Computed values

With HSE06-D3(BJ)//r2SCAN+rVV10, we obtain for the reaction CoCl2(CO)2* + 2 H* (on O) → Co vacancy holding 2 H + CoCl2(CO)2(g) at a top Co atom (originally bonded to 5 O) on clean CoO(100) slab (in-plane supercell area: 1.42 nm2) (remark: not checked against measurements; a state is an ion pair, not a neutral adsorbed molecule; a state may be metastable; a structure isn't fully relaxed; another spin state is close in energy; its electronic state is in doubt) an energy to desorb the etch product of 1.61 eV.